DFT results

AgCu6Ge in Amm2
functional: PBEsol
N(E) within ~0.4 eV of EF: 0.284 states/eV per atom

β1-Cu3Al in Fm-3m, antimony incorporated on the aluminum sublattice (Sb_Al), 1 in 8
functional: LDA
N(E) within ~0.4 eV of EF: 0.270 states/eV per atom